Computed values

GGA-PBE gives NiPt3Si4 [No. 6] a minimum first-shell coordination distance d_min of Si of 2.363 Å and a longest Si bond length in the first coordination shell of 2.748 Å.
GGA-PBEsol gives LiNaAsPN4 [No. 82] (+1.5% uniaxial strain along [001]) a mean transverse strain ε_trans of -0.466 %.
GGA-PBEsol gives Co2Ni2SiGe3 [Pm] (-1% uniaxial strain along [010]) a lattice parameter a of 5.308 Å, a b lattice parameter of 3.220 Å, a c lattice constant of 5.877 Å, a density of 7.955 g/cm³, an average nearest-neighbour interatomic distance of 2.299 Å and a minimum first-shell coordination distance d_min of Ni of 2.281 Å.
GGA-PBEsol gives NbTa4TiC6 [No. 156] (+0.8% uniaxial strain along [0001]) a theoretical Eg of 0.00 eV.
r2SCAN meta-GGA predicts that Ca3SiS [No. 74] has a theoretical Eg (direct) of 0.875 eV.
GGA-PBEsol gives KLaZr2O6 [Pmm2] a G_VRH of 71.94 GPa and a Hill Young's modulus EH of 185.0 GPa.
vdW-DF-C09 gives TiHfGe2 [No. 65] a cell volume per atom of 17.2 Å³/atom.
r2SCAN meta-GGA predicts that MoZrN2 [No. 187] (-0.5% biaxial strain in the (0001) plane) has a D(E) averaged from about 0.2 eV below to about 0.2 eV above EF of 0.338 states/eV per atom, a Fermi-surface average of vF of 4.715 10⁵ m/s, a ΔE vs. the undeformed cell of 1.246 meV/atom and an average in-plane stress (σxx + σyy)/2 (tensile > 0) of -2.994 GPa.